DFT results

Calculations on the gas-phase reaction AlH3(NMe3) + H2O → AlH2(OH)(NMe3) + H2 with ωB97M(2)//PBE0-D3(BJ) (remark: not checked against measurements; the barrier from the reactants' complex may be much higher) yield a one-step activation enthalpy at 298 K relative to the separated reactants of 34.4 kJ/mol.
Calculations on FE ZrO2(111) (Pca2_1) between (111)-oriented aluminum plates with no voltage across them (single-domain film of 6 cation layers, sharp interfaces, fcc Al electrodes strained to the film lattice, P relative to cubic fluorite) with PBEsol with a finer k-mesh on r²SCAN+rVV10 geometries (remark: the same calculation in HSE06 missed its lab check) yield a φ_Bn at the interface where P points from the electrode into the film of 0.70 eV, an n-type SBH (polarization into the interface) of 0.81 eV, a p-type Schottky barrier with polarisation pointing away from the interface of 3.14 eV and a hole injection barrier at the electrode to which the polarization points of 3.03 eV.
Calculations on F on O's site next to interstitial F in monoclinic HfO2 in P21/c (charge +1, spin 1/2, on the O site with 3 Hf at a mean 2.08 Å, about C1 symmetry, nucleus: Hf with 7 O at 2.04 to 2.24 Å, 4.24 Å from the atom with the most spin) with HSE06 (remark: a lower, rearranged state exists; the isotropic part lacks core polarization) yield a principal component of A(¹⁷⁷Hf) with the smallest absolute value of 8.53 MHz, an intermediate-magnitude principal value of the ¹⁷⁷Hf hyperfine tensor of 8.63 MHz and a ¹⁷⁷Hf principal hyperfine coupling constant (largest in magnitude) of 16.7 MHz.
With RPBE, we obtain for substitutional Pb at the Σ5(210)[001] symmetric tilt grain boundary in fcc Cu (one lead atom for every 0.14 nm² of grain boundary, elongated normal to it at 0 K with transverse dimensions constrained, 30-site bicrystal of least width 3.6 Å, boundaries separated by 12 Å, strain based on the clean bicrystal's length, positive values tensile) a normal stress σ at a strain of 18% of 6.2 GPa and a normal stress σ at a strain of 21% of 6.8 GPa.
With ωB97M-V//ωB97X-D3(BJ), we obtain for the gas-phase dissociation PHMe⁺ → PMe⁺ + H (remark: not checked against measurements) a reaction energy for dissociation at 0 K of 3.35 eV.
Calculations on the gas-phase ion-pair formation e⁻ + Ru(CO)(PH3) → Ru(CO)⁻ + PH3⁺ + e⁻ with B2GP-PLYP-D3(BJ)//ωB97X-D3(BJ) (remark: not checked against measurements; a ground state's spin is unsure; spin-contaminated) yield a reaction threshold energy from thermochemistry at 0 K of 9.99 eV.
With r²SCAN+rVV10, we obtain for tetragonal (P4mm) BaTiO3(001) sandwiched between short-circuited Cr(001) electrodes (17 cation planes thick, ending in BaO, bcc Cr strained to fit the film, abrupt single-domain model, polarity named as it started, planes counted from the interface that the polarization points away from) (remark: not checked against measurements; the film lost most of its polarization as it relaxed) a cation ⟨q_Bader⟩ in cation layer 1 of 1.44 e, a cation ⟨q_Bader⟩ in cation layer 2 of 2.19 e, a cation ⟨q_Bader⟩ in cation layer 3 of 1.56 e, a cation ⟨q_Bader⟩ in cation layer 4 of 2.24 e, a cation ⟨q_Bader⟩ in cation layer 5 of 1.56 e and a cation ⟨q_Bader⟩ in cation layer 6 of 2.26 e.
Calculations on O on C's site in C in Fd-3m (charge -1, spin 1/2, about Cs symmetry, nucleus: C with 3 C at 1.47 to 1.49 Å, with the most spin) with r²SCAN on HSE06 geometries (remark: in a test radical the isotropic part was over 25% off the all-electron value) yield a ¹³C Fermi contact term a of 203 MHz and a b(¹³C) (where A∥ = a + 2b) of 68.1 MHz.